scalar-relativistic r²SCAN run on isolated neutral Be–Y diatomic system, lowest unrestricted SCF solution located finished: number of unpaired electrons (n_α − n_β) at r = 0.8 Å = 1, number of unpaired electrons (n_α − n_β) at r = 0.9 Å = 1, number of unpaired electrons (n_α − n_β) at r = 1 Å = 1, number of unpaired electrons (n_α − n_β) at r = 1.1 Å = 1, number of unpaired electrons (n_α − n_β) at r = 1.2 Å = 1, number of unpaired electrons (n_α − n_β) at r = 1.3 Å = 1
rev-vdW-DF2 run on step in which adsorbed MoBr₄ and adsorbed SiH₃ react to give adsorbed MoBr₃ and adsorbed SiH₃Br on Si-terminated tetragonal MoSi₂(112) (remark: this method puts whole depositions too far uphill) finished: reaction energy E_rxn, non-interacting separate adsorbates = -0.82 eV
HSE06 run on Ge-substituted wurtzite AlN (cation-site fraction 12.5%) with compensating cation vacancies (cation-site fraction 4.17%), single-domain, fully relaxed Al₄₀Ge₆N₄₈ supercell, one special quasi-random structure (remark: not checked against measurements) finished: piezoelectric tensor component e33 = 1.48 C m⁻², piezoelectric tensor component e31 = -0.55 C m⁻², piezoelectric tensor component e15 = -0.33 C m⁻², e31,f piezoelectric coefficient of a substrate-clamped film = -0.97 C m⁻²
LAK ΔSCF on r²SCAN geometries run on amorphous indium zinc oxide with an atomic In:Zn ratio of 1:3, O atom (neighbours Zn at 1.88 Å (which has 3 O), Zn at 1.94 Å (3 O), Zn at 1.94 Å (4 O), Zn at 2.07 Å (5 O); 2.75 Å from the defect) at an O vacancy holding one H (charge +1; as H on metal; the missing O was bonded to 2 In and 1 Zn; nearest metals Zn at 1.8 Å, In at 2.1 Å, Zn at 2.7 Å, In at 2.7 Å and Zn at 2.9 Å) (remark: not checked against measurements; a learned potential made the glass; includes a lasting rearrangement of the glass; without the cell's charged background, about 0.2 eV higher per unit of positive charge) finished: O 1s XPS binding energy shift vs. the mean over O atoms in the defect-free film = 0.37 eV
r2SCAN run on (Be, Zr)-codoped w-AlN with Be on 4.17% and Zr on 4.17% of cation sites, stress-free, Al₄₄Be₂Zr₂N₄₈ SQS supercell, one configuration finished: stiffened longitudinal acoustic velocity along c = 10.60 km/s
a mean-field microkinetic model on r²SCAN+rVV10//rev-vdW-DF2 (worse than guessing on published processes) run on thermal ALD of Ni2Si on Ni-terminated δ-Ni2Si(100) (axes b < a < c) from NiCp2, then Si2H6, doses: 10 Pa for 2 s then 100 Pa for 10 s, with 5 s purges (remark: this model missed its lab check; the model has no sink for the precursor's carbon, so any that stays limits growth; saturation is unsure, as dense layers rebuild the surface; no growth of Ni2Si, with solid SiC favoured; that may be false, as this functional puts deposition too far uphill; not yet steady) finished: net per-cycle Ni growth at 200 °C = 0.00 atoms/nm², net per-cycle Si growth at 200 °C = 0.0095 atoms/nm²
r²SCAN with HSE06 band edges run on zinc blende GaP (space group F4̄3m), interstitial Ni atom, using elemental reference phases for the atomic chemical potentials (remark: a lower state may be missing; not checked against measurements) finished: formation energy ΔE_f with the Fermi level at the center of the bandgap = 1.40 eV, equilibrium charge state for a mid-gap Fermi level = 0.00 e
PBEsol (partly with r²SCAN force constants) + T-matrix and Boltzmann transport run on 4H-SiC (space group P63mc), S on C's site, 4H polytype, hexagonal (h) C site, charge +2, no free-carrier scattering, 1e20 defects/cm³ (remark: the same calculation in r2SCAN missed its lab check on dopants that give free carriers; the defect's scattering is probably a little low) finished: mean phonon-defect scattering rate τ⁻¹ at 2 THz from the force-constant perturbation V_K alone = 0.041 ns⁻¹, mean phonon-defect scattering rate τ⁻¹ at 3 THz from the force-constant perturbation V_K alone = 0.23 ns⁻¹, mean phonon-defect scattering rate τ⁻¹ at 4 THz from the force-constant perturbation V_K alone = 0.85 ns⁻¹, mean phonon-defect scattering rate τ⁻¹ at 6 THz from the force-constant perturbation V_K alone = 8.3 ns⁻¹, mean phonon-defect scattering rate τ⁻¹ at 8 THz from the force-constant perturbation V_K alone = 85 ns⁻¹, mean phonon-defect scattering rate τ⁻¹ at 12 THz from the force-constant perturbation V_K alone = 44 ns⁻¹
HSE06 on r²SCAN geometries run on amorphous In-Ga-Zn-O (In:Ga:Zn = 1:3:6), O atom (bonded to 1 In, 1 Ga and 1 Zn; 2.96 Å from the defect) at interstitial H (charge -1; as a hydroxyl; nearest metals Ga at 2.3 Å, Zn at 2.4 Å, Zn at 2.5 Å, Zn at 2.6 Å and Zn at 2.6 Å) (remark: such values missed their lab check; a learned potential made the glass; metals trap two of the electrons, and in HSE06 such forms are almost never as stable as charge +1; includes a lasting rearrangement of the glass) finished: electric quadrupole coupling constant C_Q of the O-17 nucleus = 6.89 MHz
PBEsol ΔSCF on r²SCAN+rVV10 geometries run on β-Si₃N₄(0001) (6.0 NH₂/nm², 6.0 NH/nm²), O atom (in a molecule with no bond to the surface; bonded to C; accepting an H bond from N) of intact adsorbed HCOOH, adsorbed at a surface density of 0.67 × 10¹⁴ per cm² (remark: its lab check passed, but had no case like this) finished: BE(O 1s) relative to E_vac of the surface prior to adsorption (single-line experimental calibration) = 536.33 eV
r²SCAN-D4//PBE0-D3(BJ) run on gas-phase reaction TaCl5 + SiH4 → TaHCl4 + SiH3Cl (remark: not checked against measurements) finished: ΔrH(298 K) = 41.4 kJ/mol
ωB97M-V/SMD//B3LYP-D4 with no outer waters run on aqueous species Fe(C₇H₆N₂)(OH)(H₂O)₄²⁺, octahedral, sextet, ligand bound by 1 ring N, protonated at ring N; ligand, in any protonation state: benzimidazole finished: highest occupied orbital eigenvalue ε_H = -9.155 eV, E_LUMO (possibly a diffuse state) = -1.479 eV, continuum solvation energy = -845.4 kJ/mol, dipole moment about the center of mass = 12.65 D
HSE06 (relaxed in HSE06) run on interstitial Cl in amorphous In-Ga-Zn oxide (In:Ga:Zn = 1:1:2), at a site where it rests at charge -1 as a chloride ion, with Cl bonded to Zn at 2.46 Å, Zn at 2.56 Å, Zn at 2.61 Å, In at 2.72 Å, Fermi level at the conduction band minimum, against ½Cl2 (remark: a learned potential made the glass; not checked against measurements; one site in one model) finished: defect formation energy E^f[X^q] for q = -1 = -0.82 eV
r²SCAN+rVV10 run on amorphous Al₂O₃ film surface with an areal OH density of 7.2/nm², reaction O-H* + hexyne → O-(hexyne·H)* (hexyne = 3-hexyne), A = 1.11 nm² per cell (remark: this method missed its lab check on barriers; a lower path may exist; includes a surface proton's move; one patch of a glass that a learned potential made; the slab has a lower form) finished: activation barrier from the adsorbed state = 1.77 eV
r²SCAN+rVV10 run on HfO₂ (Pca2₁) doped with Ce at 6.25% of the cation sublattice, film constrained in plane to the (111) net of the polar phase, biaxially strained by -1%, own lowest-energy orientation, alloy modeled by one Hf₃₀Ce₂O₆₄ SQS (remark: not checked against measurements) finished: short lattice constant of the pseudocubic cell = 5.032 Å, pseudocubic lattice parameter b_pc, with a_pc ≤ b_pc ≤ c_pc = 5.061 Å, long-axis lattice parameter of the pseudocubic cell = 5.224 Å
PBE0-D3(BJ)/SMD//B3LYP-D4 with no outer waters run on aqueous equilibrium [In(SO4)(H2O)5]⁺ + SO4²⁻ ⇌ [In(SO4)2(H2O)4]⁻ + H2O, ligand, in any protonation state: sulfate (remark: the same calculation in ωB97M-V/SMD missed its lab check; the method's mean absolute error on like measurements is 8.8 log units) finished: log₁₀ K_bind (25 °C) = 13.8
PBE0-D3(BJ)//ωB97X-D3(BJ) run on cleavage of the Sb(SH)–SH bond in gas-phase Sb(SH)₂ (remark: not checked against measurements) finished: ΔE_diss(0 K) = 2.49 eV
r²SCAN on PBEsol geometries run on TiAl₂ (space group Cmmm), titanium atoms randomly occupying aluminum lattice sites, 6.2 defects per 100 lattice sites, i.e. 9% of the Al sublattice (remark: run without spin, though such a defect may be magnetic) finished: density of states at the Fermi level = 0.59 states/(eV atom)
optB88-vdW//rev-vdW-DF2 run on adsorbed CH₃C(O)CC(CH₃)O on Al-terminated RuAl(100) (remark: the same calculation in rev-vdW-DF2 missed its lab check) finished: energy of formation from CH₄(g), H₂O(g) and H₂(g) = 2.69 eV
ωB97M-V//ωB97X-D3(BJ) run on the gas-phase protolysis MoOCl4 + H2O2 → MoO(OOH)Cl3 + HCl finished: Eckart tunnelling factor κ at 100 °C for the highest TS = 1.6, Eckart tunnelling factor κ at 200 °C for the highest TS = 1.3, Eckart tunnelling factor κ at 300 °C for the highest TS = 1.2, Eckart tunnelling factor κ at 400 °C for the highest TS = 1.2
r²SCAN+rVV10 run on HfO₂, polar orthorhombic Pca21 structure, O sublattice 4.69% vacant with no charge compensation, 0 GPa, relaxed Hf₃₂O₆₁ supercell, single domain, 1-axis on the long axis, 3-axis on the polarization vector as defined from cubic fluorite (remark: not checked against measurements) finished: elastic constant C44 = 97 GPa, elastic constant C55 = 99 GPa, elastic constant C66 = 141 GPa
DD-RSH-CAM run on anatase TiO₂, interstitial Co atom (remark: a lower state may be missing; this method missed its lab check on levels) finished: emission linewidth at room temperature for hole capture by the +2 charge state = 0.79 eV
RPBE//rev-vdW-DF2 run on reaction Ir(C2H4)2(acac)* + O* → Ir(CH3C(O)CC(CH3)O)(C2H4)2* + OH* on Ir(111), acac: acetylacetonate (remark: this method puts whole depositions too far uphill) finished: reaction energy E_rxn, non-interacting separate adsorbates = -0.29 eV
r²SCAN+rVV10 on rev-vdW-DF2 geometries run on bare m-WO₃(001) surface, ordered monolayer of the alcohol C12H26O (R-OH → RO* + H*, R = dodecyl, H* on a surface anion), 2-molecule cell, 3.69 molecules/nm² (remark: not checked against measurements; protons moved, so the layer isn't quite the equation's product) finished: per-molecule reaction energy ΔE_r (from the uncoated surface and gaseous reactant, ΔE_r < 0 favorable) = -2.28 eV